Simulation summary

crystal  method  minimum coincidence cell area A_min on GaN(0001) for misfit up to 2% [Å²]  misfit strain for the best simple lattice match to GaN(0001) [%]
barite-type barium selenate  r2SCAN  246  13.8